First-principles data

PBEsol on r2SCAN+rVV10 geometries run on perovskite-phase LaLuO3, biaxially strained (001) film, ε = -2%, space group P21/m, pseudo-cubic frame with a ≤ b (remark: not checked against measurements) finished: site-averaged aa component of the La Born effective charge tensor = 4.28 e, mean Born charge of lanthanum in the b direction = 3.82 e, average Born effective charge of La along the c axis = 4.33 e, site-averaged aa component of the Lu Born effective charge tensor = 3.90 e, mean Born charge of lutetium in the b direction = 3.81 e, average Born effective charge of Lu along the c axis = 3.82 e